Calculated properties

formula  space group  case  theory  remark  result
monoclinic HfO2  -  point defect Mn(Hf), charge -2, 5 unpaired electrons, no free-carrier scattering, 1e20 defects/cm³  HSE06 (partly with r²SCAN force constants) + T-matrix and Boltzmann transport  the same calculation in r2SCAN missed its lab check on dopants that give free carriers; the defect's scattering is probably a little low; leaves out scattering by the defect's spin or reorientation; the host's anharmonic force constants fit less well than usual  mean defect-induced phonon scattering rate at 1.5 THz 3.1 ns⁻¹; mean defect-induced phonon scattering rate at 2 THz 9.6 ns⁻¹; mean defect-induced phonon scattering rate at 3 THz 35 ns⁻¹; mean defect-induced phonon scattering rate at 4 THz 56 ns⁻¹; mean defect-induced phonon scattering rate at 6 THz 48 ns⁻¹; mean defect-induced phonon scattering rate at 8 THz 90 ns⁻¹
alpha-Ga2O3  R-3c  Mn on Ga's site, charge +1, 3 unpaired electrons, no free-carrier scattering, 1e20 defects/cm³  r²SCAN + T-matrix and Boltzmann transport  this method missed its lab check on dopants that give free carriers; the defect's scattering is probably a little low; leaves out scattering by the defect's spin or reorientation  mean defect-induced phonon scattering rate at 1.5 THz 0.27 ns⁻¹; mean defect-induced phonon scattering rate at 2 THz 1.0 ns⁻¹; mean defect-induced phonon scattering rate at 3 THz 8.2 ns⁻¹; mean defect-induced phonon scattering rate at 4 THz 37 ns⁻¹; mean defect-induced phonon scattering rate at 6 THz 31 ns⁻¹; mean defect-induced phonon scattering rate at 8 THz 54 ns⁻¹
AlN  -  point defect Cr(Al), neutral, 3 unpaired electrons, 1e20 defects/cm³  HSE06 (partly with r²SCAN force constants) + T-matrix and Boltzmann transport  the same calculation in r2SCAN missed its lab check; leaves out scattering by the defect's spin or reorientation; from a small supercell, whose images affect the defect strongly; the force constants are rough  mean defect-induced phonon scattering rate at 2 THz 2.6 ns⁻¹; mean defect-induced phonon scattering rate at 3 THz 24 ns⁻¹; mean defect-induced phonon scattering rate at 4 THz 140 ns⁻¹; mean defect-induced phonon scattering rate at 6 THz 170 ns⁻¹; mean defect-induced phonon scattering rate at 8 THz 82 ns⁻¹; mean defect-induced phonon scattering rate at 12 THz 62 ns⁻¹
Ge  -  point defect Co(i), charge +1, 2 unpaired electrons, no free-carrier scattering, 1e20 defects/cm³  PBEsol (partly with r²SCAN force constants) + T-matrix and Boltzmann transport  the same calculation in r2SCAN missed its lab check on dopants that give free carriers; leaves out scattering by the defect's spin or reorientation; the host's gap nearly or wholly closes in this functional; sensitive to a small gap between the defect's levels  mean defect-induced phonon scattering rate at 0.5 THz 0.035 ns⁻¹; mean defect-induced phonon scattering rate at 1 THz 0.97 ns⁻¹; mean defect-induced phonon scattering rate at 1.5 THz 59 ns⁻¹; mean defect-induced phonon scattering rate at 2 THz 62 ns⁻¹; mean defect-induced phonon scattering rate at 3 THz 73 ns⁻¹; mean defect-induced phonon scattering rate at 4 THz 7.4 ns⁻¹
Si  -  point defect Ni(Si), charge -1, 1 unpaired electron, no free-carrier scattering, 1e20 defects/cm³  r²SCAN + T-matrix and Boltzmann transport  this method missed its lab check on dopants that give free carriers; leaves out scattering by the defect's spin or reorientation; rough, as its electronic state depends on the k-points; sensitive to a small gap between the defect's levels  mean defect-induced phonon scattering rate at 1 THz 3.0 ns⁻¹; mean defect-induced phonon scattering rate at 1.5 THz 33 ns⁻¹; mean defect-induced phonon scattering rate at 2 THz 450 ns⁻¹; mean defect-induced phonon scattering rate at 3 THz 210 ns⁻¹; mean defect-induced phonon scattering rate at 4 THz 160 ns⁻¹; mean defect-induced phonon scattering rate at 6 THz 120 ns⁻¹
ZnInGaO4  R3m  point defect Ce(In), ordered model, charge +1, no free-carrier scattering, 1e20 defects/cm³  PBEsol (partly with r²SCAN force constants) + T-matrix and Boltzmann transport  the same calculation in r2SCAN missed its lab check on dopants that give free carriers; the defect's scattering is probably a little low; the real, disordered material conducts heat much less well  mean defect-induced phonon scattering rate at 0.5 THz 0.013 ns⁻¹; mean defect-induced phonon scattering rate at 1 THz 0.19 ns⁻¹; mean defect-induced phonon scattering rate at 1.5 THz 1.1 ns⁻¹; mean defect-induced phonon scattering rate at 2 THz 5.4 ns⁻¹; mean defect-induced phonon scattering rate at 3 THz 27 ns⁻¹; mean defect-induced phonon scattering rate at 4 THz 44 ns⁻¹
cubic diamond (C)  -  point defect Ar(i), neutral, 1e20 defects/cm³  r²SCAN + T-matrix and Boltzmann transport  this method missed its lab check  mean defect-induced phonon scattering rate at 4 THz 0.75 ns⁻¹; mean defect-induced phonon scattering rate at 6 THz 7.1 ns⁻¹; mean defect-induced phonon scattering rate at 8 THz 220 ns⁻¹; mean defect-induced phonon scattering rate at 12 THz 140 ns⁻¹; mean defect-induced phonon scattering rate at 16 THz 140 ns⁻¹; mean defect-induced phonon scattering rate at 24 THz 140 ns⁻¹
3C-SiC  F-43m  point defect Mn(i), charge +2, 5 unpaired electrons, no free-carrier scattering, 1e20 defects/cm³  PBEsol (partly with r²SCAN force constants) + T-matrix and Boltzmann transport  the same calculation in r2SCAN missed its lab check on dopants that give free carriers; the defect's scattering is probably a little low; leaves out scattering by the defect's spin or reorientation  mean defect-induced phonon scattering rate at 2 THz 0.42 ns⁻¹; mean defect-induced phonon scattering rate at 3 THz 2.7 ns⁻¹; mean defect-induced phonon scattering rate at 4 THz 12 ns⁻¹; mean defect-induced phonon scattering rate at 6 THz 170 ns⁻¹; mean defect-induced phonon scattering rate at 8 THz 140 ns⁻¹; mean defect-induced phonon scattering rate at 12 THz 110 ns⁻¹